DFT results

compound	space group	functional	result
K4CuO4	I-42m	DFT (r2SCAN)	atomic volume 24.3 Å³ per atom
LiAlC	P63mc	hybrid DFT (HSE06)	computed bandgap 2.48 eV